Simulation summary

At the rev-vdW-DF2 level, the reaction MoO2Br2* → MoO2Br* + Br* on Si-terminated tetragonal MoSi2(112) precovered with 12.1 O per nm² (1.24 nm² cell) (remark: the layer has a lower arrangement that the search missed; the surface itself rearranges; the layer rearranges into a higher form than its reference, and a lower one may exist; may include a further rebuilding of the surface) shows a Mo-Br bond length in the transition state (breaking bond) of 4.19 Å, a ν_imag of the transition state (magnitude, slab frozen) of 40 cm^-1, a net QTAIM charge on the adsorbate in the transition state of -2.27 e and a ΔZPE‡ (forward) of 0.02 eV.